Relaxed structures from a DFT study of interstitial C near the interface of SiO2 on the polar faces of 4H-SiC (model 3)

They can include metastable forms and reference structures, such as a clean host or a free molecule. Learned potentials proposed many of the starting structures, and made any amorphous part.

A periodic cell (C183H16O124Si238, charge +2), relaxed in HSE06:
561
Lattice="10.6704 11.089 0 -11.524 11.089 0 -0.2774 0.1456 26.3739" pbc="T T T"
C 4.109 4.492 0.622
C 3.271 7.478 0.585
C 3.694 15.59 0.61
C 2.842 18.584 0.602
C -0.973 3.015 0.743
C 5.501 9.642 0.684
C -5.595 9.655 0.688
C -3.493 11.884 0.673
C 7.598 11.877 0.684
C -6.501 12.618 0.716
C 4.6 12.618 0.707
C 1.527 13.276 0.749
C -1.397 14.108 0.734
C -4.4 14.854 0.685
C 6.707 14.856 0.686
C 0.032 0.058 0.761
C 1.952 2.186 0.763
C 1.147 5.222 0.756
C -1.807 5.971 0.805
C -4.79 6.717 0.769
C 6.306 6.708 0.772
C 0.329 8.175 0.796
C -2.59 8.98 0.824
C 8.509 8.977 0.815
C -8.692 10.418 0.844
C 2.41 10.415 0.835
C -0.391 11.147 0.751
C 0.726 16.316 0.752
C -2.231 17.063 0.788
C -0.095 19.268 0.803
Si 3.284 13.846 1.238
Si 0.721 3.5 1.347
Si -2.253 4.246 1.33
Si 2.858 5.74 1.271
Si -6.091 7.95 1.307
Si 5.005 7.939 1.304
Si -6.916 10.89 1.293
Si 4.184 10.888 1.283
Si -1.754 12.359 1.276
Si 9.339 12.356 1.283
Si -4.791 13.118 1.316
Si 6.306 13.12 1.316
Si -7.816 13.84 1.252
Si 0.298 14.593 1.34
Si -2.681 15.337 1.318
Si -5.685 16.071 1.31
Si 5.419 16.076 1.307
Si 2.437 16.836 1.27
Si -0.111 6.46 1.372
Si -3.074 7.208 1.357
Si 2.028 8.66 1.367
Si -0.872 9.451 1.407
Si -3.925 10.189 1.367
Si 7.171 10.181 1.367
Si -0.535 17.551 1.37
Si -3.5 18.295 1.351
Si 1.598 19.755 1.386
Si -1.299 20.539 1.413
Si -9.905 11.637 1.633
Si 1.197 11.638 1.622
C 0.744 3.503 3.24
C -2.246 4.242 3.224
C 2.882 5.735 3.183
C -3.086 7.221 3.239
C -6.091 7.949 3.205
C 5.006 7.945 3.201
C -3.934 10.17 3.242
C 7.165 10.166 3.241
C -6.932 10.894 3.209
C 4.168 10.893 3.199
C -1.796 12.372 3.201
C 9.3 12.37 3.208
C -4.799 13.115 3.206
C 6.299 13.116 3.206
C -7.805 13.853 3.179
C 3.295 13.857 3.168
C 0.32 14.595 3.233
C -2.672 15.332 3.216
C -5.669 16.072 3.201
C 5.431 16.075 3.199
C 2.458 16.826 3.183
C -3.509 18.309 3.236
C -0.101 6.466 3.256
C 2.039 8.672 3.257
C -0.923 9.434 3.284
C -0.526 17.555 3.256
C 1.611 19.763 3.272
C -1.349 20.521 3.292
C -9.912 11.638 3.424
C 1.187 11.64 3.413
Si 2.456 4.006 3.828
Si -3.524 5.481 3.838
Si 4.582 6.221 3.827
Si -4.378 8.44 3.848
Si 6.722 8.438 3.844
Si -5.225 11.393 3.849
Si 5.874 11.392 3.844
Si -3.086 13.605 3.833
Si 8.01 13.603 3.839
Si -6.089 14.349 3.821
Si 5.009 14.351 3.819
Si 2.032 15.097 3.826
Si -3.95 16.569 3.834
Si 4.156 17.312 3.832
Si 0.307 1.797 3.909
Si -0.536 4.742 3.859
Si 1.608 6.951 3.863
Si -1.376 7.705 3.872
Si -7.356 9.177 3.866
Si 3.742 9.176 3.854
Si 0.766 9.894 3.935
Si -2.22 10.66 3.867
Si 8.877 10.658 3.874
Si -8.182 12.142 3.893
Si 2.918 12.144 3.881
Si -0.117 12.89 3.901
Si -0.96 15.832 3.856
Si 1.183 18.04 3.871
Si -1.799 18.791 3.879
Si 0.339 20.981 3.951
C 2.463 4.007 5.736
C -3.519 5.483 5.737
C 4.59 6.225 5.726
C -4.377 8.438 5.743
C 6.725 8.438 5.739
C -5.224 11.392 5.746
C 5.877 11.391 5.742
C -3.088 13.609 5.736
C 8.012 13.608 5.741
C -6.081 14.352 5.725
C 5.019 14.352 5.722
C 2.039 15.098 5.732
C -3.945 16.572 5.733
C 4.163 17.315 5.732
C 0.321 1.793 5.791
C -0.525 4.747 5.755
C 1.611 6.96 5.757
C -1.382 7.708 5.761
C -7.356 9.185 5.765
C 3.741 9.183 5.752
C 0.759 9.912 5.809
C -2.231 10.658 5.761
C 8.87 10.656 5.77
C -8.194 12.142 5.782
C 2.906 12.142 5.771
C -0.106 12.886 5.782
C -0.95 15.837 5.753
C 1.189 18.05 5.765
C -1.801 18.794 5.772
C 0.336 21 5.827
Si -4.8 13.118 6.348
Si 6.299 13.118 6.348
Si -2.657 15.34 6.348
Si -5.655 16.081 6.338
Si 5.441 16.08 6.346
Si 0.758 3.518 6.373
Si -2.233 4.25 6.352
Si 2.891 5.73 6.357
Si -0.101 6.479 6.364
Si -3.091 7.21 6.358
Si -6.082 7.945 6.37
Si 5.02 7.947 6.354
Si 2.039 8.683 6.388
Si -0.956 9.427 6.397
Si -3.941 10.157 6.365
Si 7.159 10.158 6.367
Si -6.923 10.904 6.388
Si 4.175 10.903 6.376
Si -9.911 11.652 6.408
Si 1.186 11.652 6.392
Si -1.809 12.382 6.373
Si 9.287 12.381 6.383
Si -7.781 13.87 6.366
Si 3.319 13.871 6.364
Si 0.335 14.612 6.376
Si 2.465 16.818 6.371
Si -0.517 17.563 6.38
Si -3.513 18.298 6.358
Si 1.618 19.768 6.41
Si -1.378 20.514 6.411
C -2.222 4.256 8.241
C -5.229 4.993 8.238
C -3.084 7.215 8.245
C 5.021 7.945 8.245
C -4.802 13.117 8.241
C 6.302 13.114 8.238
C -2.647 15.346 8.233
C -5.656 16.083 8.233
C -3.505 18.301 8.245
C -1.373 1.29 8.266
C 0.765 3.52 8.269
C 2.887 5.737 8.255
C -0.1 6.496 8.251
C -6.084 7.946 8.263
C -9.055 8.689 8.304
C 2.033 8.693 8.277
C -0.953 9.433 8.292
C -3.939 10.15 8.257
C 7.163 10.152 8.262
C -6.93 10.908 8.28
C 4.171 10.9 8.264
C -9.911 11.659 8.314
C 1.183 11.655 8.289
C -1.803 12.379 8.251
C -7.786 13.871 8.259
C 3.315 13.868 8.25
C 0.343 14.613 8.268
C 2.463 16.823 8.264
C -0.507 17.575 8.272
C -1.371 20.523 8.306
Si -3.938 3.759 8.834
Si 1.163 5.261 8.848
Si 6.315 6.72 8.849
Si -4.36 14.851 8.825
Si -0.1 0.071 8.936
Si 2.049 2.299 8.919
Si -0.947 3.013 8.867
Si 4.161 4.497 8.866
Si -1.802 5.992 8.862
Si -4.788 6.722 8.86
Si 3.312 7.468 8.87
Si 0.328 8.213 8.917
Si -2.653 8.926 8.908
Si -5.649 9.668 8.886
Si 5.453 9.665 8.875
Si -8.633 10.414 8.924
Si 2.462 10.417 8.899
Si -0.529 11.159 8.914
Si -3.508 11.878 8.852
Si 7.592 11.882 8.867
Si -6.516 12.639 8.883
Si 4.586 12.634 8.87
Si 1.622 13.382 8.908
Si -1.367 14.1 8.859
Si 3.731 15.586 8.883
Si 0.762 16.338 8.903
Si -2.213 17.078 8.861
Si 2.885 18.536 8.919
Si -0.089 19.295 8.939
Si -3.072 20.015 8.908
C -3.928 3.758 10.704
C 1.141 5.284 10.728
C -4.779 6.725 10.74
C -3.51 11.865 10.724
C 7.6 11.871 10.749
C -1.362 14.089 10.738
C -4.353 14.854 10.696
C -2.189 17.082 10.742
C -5.2 17.807 10.737
C -0.938 3.01 10.762
C 4.146 4.514 10.786
C -1.788 5.998 10.754
C 3.299 7.476 10.771
C 0.333 8.231 10.846
C -2.64 8.916 10.825
C 5.453 9.649 10.774
C -5.653 9.667 10.777
C -8.635 10.427 10.825
C 2.462 10.422 10.797
C -0.531 11.167 10.827
C 4.583 12.628 10.76
C -6.528 12.65 10.795
C 1.631 13.388 10.819
C 3.726 15.585 10.779
C 0.76 16.342 10.804
C 2.877 18.533 10.83
C -3.057 20.003 10.82
C -0.097 0.085 10.856
C 2.053 2.324 10.866
C -0.08 19.312 10.86
Si 0.739 3.584 11.347
Si -2.217 4.263 11.297
Si -5.219 4.994 11.295
Si 2.827 5.761 11.293
Si -4.776 13.118 11.276
Si 6.308 13.113 11.293
Si -2.622 15.348 11.279
Si -5.632 16.082 11.292
Si -1.405 1.311 11.447
Si -0.11 6.511 11.424
Si -3.082 7.174 11.422
Si -6.072 7.928 11.384
Si 5.02 7.912 11.352
Si -3.937 10.149 11.378
Si 7.171 10.146 11.373
Si -6.924 10.904 11.411
Si 4.18 10.897 11.381
Si 1.188 11.664 11.421
Si -1.843 12.394 11.407
Si 0.325 14.617 11.396
Si -0.499 17.579 11.449
Si -3.479 18.254 11.399
Si -9.039 8.707 11.488
Si 2.043 8.722 11.45
Si -0.951 9.46 11.496
Si -9.903 11.667 11.457
Si -7.757 13.902 11.482
Si 3.345 13.875 11.464
Si 2.453 16.801 11.47
Si -1.364 20.537 11.501
C -2.17 4.265 13.125
C -5.228 4.99 13.111
C -4.73 13.073 13.082
C 6.314 13.077 13.113
C -2.59 15.361 13.096
C -5.662 16.057 13.138
C 2.704 5.668 13.187
C 7.156 10.107 13.244
C 0.847 3.721 13.26
C -3.076 7.12 13.349
C 4.986 7.819 13.268
C -6.064 7.886 13.257
C -3.942 10.116 13.255
C -6.888 10.889 13.303
C 4.203 10.873 13.267
C 1.2 11.692 13.306
C -1.878 12.403 13.334
C 0.3 14.622 13.277
C -3.475 18.194 13.313
C -1.411 1.361 13.402
C -0.103 6.542 13.372
C -9.005 8.74 13.422
C 2.075 8.742 13.399
C -9.876 11.725 13.351
C 3.388 13.874 13.448
C 2.449 16.776 13.431
C -0.473 17.593 13.371
C -0.942 9.49 13.463
C -1.357 20.565 13.454
C 2.029 4.463 13.711
Si 4.521 6.043 13.709
C -7.558 13.837 13.742
Si 6.756 8.328 13.777
Si -4.359 8.362 13.834
Si -5.17 11.422 13.772
Si 5.91 11.406 13.779
Si -0.16 12.901 13.823
Si -3.165 13.754 13.829
Si 0.345 1.895 13.876
Si -2.795 2.671 13.875
Si -0.626 4.847 13.904
Si -3.561 5.281 13.872
Si 3.843 9.158 13.939
Si 2.95 12.116 13.915
Si -5.725 14.354 13.92
Si 5.238 14.396 13.883
Si -0.987 15.867 13.872
Si -3.94 16.374 13.854
Si 4.216 17.232 13.859
Si 1.574 7.069 13.995
Si -1.418 7.737 14.001
Si -7.229 9.156 13.966
Si -2.313 10.688 13.988
Si 8.805 10.67 14.002
Si -8.129 12.071 14.022
Si 1.978 15.012 14.033
Si 1.236 18.099 14.036
Si -1.794 18.785 13.989
Si -10.291 9.994 14.056
Si 0.799 10.027 14.053
Si 3.123 3.825 15.006
C -3.918 3.751 15.099
C -4.266 14.837 15.093
O 4.202 5.211 15.406
O 6.733 8.177 15.388
O 6.018 11.547 15.404
O -5.073 11.665 15.385
O -0.317 12.957 15.432
O 0.255 2.042 15.473
O -0.874 4.765 15.53
O -6.224 5.933 15.465
H -1.41 7.68 15.484
O -4.379 8.254 15.456
O 3.006 11.91 15.533
O -1.316 15.923 15.496
H -1.844 18.755 15.469
O 1.859 7.097 15.625
O -6.857 9.133 15.593
O 4.219 9.083 15.562
O 8.456 10.614 15.628
O -2.638 10.704 15.618
O -8.211 11.865 15.644
O -10.149 10.157 15.712
O 1.022 10.24 15.695
O 1.634 14.725 15.658
O 1.353 18.303 15.67
H -3.927 3.753 16.184
H -4.244 14.814 16.177
O 2.377 3.362 16.35
Si 5.547 8.602 16.387
Si -3.986 11.106 16.448
Si -5.533 8.731 16.487
Si 7.092 10.967 16.463
Si 0.597 13.741 16.503
Si 1.972 11.256 16.591
Si -9.215 11.104 16.667
Si 1.017 2.508 16.798
Si 4.517 5.744 17.037
Si -0.625 4.839 17.132
O 5.198 7.189 17.111
Si -1.01 15.967 17.085
Si 4.289 17.124 17.063
Si 1.799 6.771 17.227
O 6.282 9.761 17.245
Si 1.437 17.845 17.224
O -4.788 9.944 17.259
O 1.284 12.541 17.317
O 0.524 5.885 17.419
O -5.865 7.516 17.493
O 7.469 12.117 17.503
O -10.063 12.236 17.498
O -3.633 12.289 17.463
O -0.421 14.515 17.486
O 0.162 16.958 17.467
O 2.752 16.964 17.464
O -0.026 3.408 17.626
O 3.059 5.847 17.634
O -6.174 15.668 17.712
O -8.378 10.425 17.845
O 2.696 10.523 17.817
O 5.066 15.926 17.788
O -1.802 5.458 18.047
O -2.195 16.56 18.015
O 1.745 7.896 18.361
O 1.393 18.909 18.437
O 6.564 14.176 18.909
Si -3.923 12.71 18.975
Si 7.142 12.673 18.963
O -4.485 14.228 19.038
Si -5.83 15.095 19.207
Si 5.287 15.131 19.176
O -0.607 7.621 19.432
Si 2.552 10.525 19.434
Si -1.907 17.331 19.444
O -1.014 18.698 19.436
Si -1.491 6.246 19.47
Si -8.514 10.466 19.465
O 4.022 14.227 19.619
Si 0.88 8.219 19.721
O -5.006 11.736 19.691
O 6.071 11.71 19.709
O -7.058 14.187 19.706
Si 0.481 19.262 19.745
O 1.126 9.825 19.84
O -2.522 12.617 19.769
O 8.53 12.672 19.793
O -7.252 9.571 19.95
O 3.792 9.592 19.922
O -9.942 9.781 19.871
O -2.932 6.658 20.031
O -3.367 17.768 19.955
O -8.463 11.971 20.081
O 2.609 12.015 20.068
O -5.591 16.348 20.179
O -5.071 5.126 20.325
O -0.678 5.153 20.359
O 5.864 7.88 20.437
O -1.148 16.236 20.375
O -5.255 7.772 20.535
Si -4.777 17.643 20.714
Si -4.334 6.477 20.805
Si -7.686 13.187 20.828
Si 3.396 13.255 20.766
Si 4.757 8.911 21.028
O 1.382 7.598 21.136
Si -6.312 8.877 21.066
O 0.929 18.671 21.19
Si -5.231 11.628 21.307
Si 5.821 11.661 21.321
Si -2.447 12.694 21.377
Si 8.588 12.778 21.4
O -5.461 10.089 21.741
O -6.504 12.531 21.713
O 4.57 12.608 21.675
O 2.477 14.136 21.75
O -1.739 3.199 21.813
Si -0.754 4.473 21.825
O 5.544 10.129 21.764
O -8.606 14.068 21.81
O -2.036 14.175 21.8
Si -1.179 15.53 21.829
O 3.831 8.053 22.02
O -1.403 11.64 21.991
O 9.68 11.781 22.029
O -3.911 12.287 21.967
O 7.144 12.307 21.989
O 2.755 5.642 22.082
O -7.295 8.124 22.086
O 2.381 16.781 22.121
Si 2.472 7.227 22.284
O -4.463 17.425 22.286
Si 2.037 18.351 22.33
O 0.674 4.072 22.432
O -3.996 6.289 22.378
O 0.268 15.256 22.462
Si 2.271 4.202 22.643
Si 1.871 15.338 22.639
O -1.431 5.57 22.778
O -1.973 16.522 22.797
O -2.304 9.557 23.284
O 8.729 9.678 23.279
Si -2.838 5.939 23.439
Si -3.34 17.075 23.392
Si -1.587 10.998 23.454
Si 9.489 11.093 23.471
O 2.038 7.563 23.843
O 1.578 18.691 23.882
O -0.121 11.031 24.125
O -11.234 11.056 24.133
O 2.667 4.176 24.226
O 2.301 15.263 24.215
O -2.852 18.378 24.189
O -2.506 7.221 24.34
Si -3.043 8.709 24.444
Si -3.454 19.827 24.417
O -3.256 4.81 24.485
O -4.651 8.668 24.529
O -2.517 11.849 24.451
O 8.588 11.954 24.49
O -3.91 16.102 24.517
O 6.469 8.593 24.553
O -6.304 15.103 24.645
O 4.878 15.29 24.613
O -7.146 9.127 24.706
O 3.979 9.07 24.684
O 5.973 11.065 24.676
O -5.177 11.151 24.692
O 6.616 13.48 24.69
O -4.287 13.559 24.666
O 4.082 6.358 24.765
O 3.632 17.51 24.775
Si 3.182 7.695 25.044
Si 3.892 4.781 25.125
Si -7.938 7.748 25.067
Si 3.494 15.927 25.115
Si 5.392 9.645 25.205
Si -5.726 9.705 25.205
Si -3.931 12.091 25.191
Si 7.145 12.071 25.208
Si -4.798 14.963 25.209
Si 6.333 14.955 25.206
Si -10.705 11.493 25.583
Si 0.398 11.489 25.572
O 1.364 1.971 25.739
O 0.936 13.06 25.725
O -2.541 9.387 25.813
O 8.569 9.384 25.805
O -9.361 10.558 25.812
O 1.748 10.561 25.802
H -1.215 3.187 26.019
H 0.816 5.358 26.032
H -5.051 6.867 26.048
H -6.776 12.747 25.992
H 4.333 12.748 25.983
H -1.638 14.276 26.01
H 0.396 16.456 26.028
H -2.056 6.134 26.09
H 6.051 6.85 26.052
H 0.048 8.331 26.073
H -2.48 17.23 26.072
H -0.37 19.428 26.08
